First-principles data

Q: What does transition-state theory on optB88-vdW//r²SCAN+rVV10 give for the reaction O-H* + Ru(EtCp)2 → O-Ru(EtCp)* + EtCpH (Ru(EtCp)2 = bis(ethylcyclopentadienyl)ruthenium) at a full inhibitor layer of acetic acid (bound by AcOH + OH* → C2H3O2* + H2O; 3.9 per nm²), less one molecule per cell, on a-Ta2O5 (4.7 OH/nm²) (1.27 nm² supercell, gas pressure 10 Pa) (remark: not checked against measurements; one patch of a glass that a learned potential made; other bonds change too; the slab has a lower form; with estimated vibrations)?
A: The Ea for desorption of the gaseous product (Arrhenius, 250 °C) is 1.35 eV and the base-10 logarithm of the product desorption rate constant in s⁻¹ at 250 °C is 6.7.